Calculated properties

[mBJ] YScGaN3 (space group P3m1), biaxially strained by -1.5% in the (0001) plane: calculated VBM–CBM gap = 1.70 eV
[GW (G0W0 from PBE)] carbon (space group Fd-3m), under uniaxial strain of +1.6% in the [001] direction: calculated VBM–CBM gap = 5.23 eV; vs measured: unstrained C (diamond, Fd-3m): band gap 5.48 eV (0 K)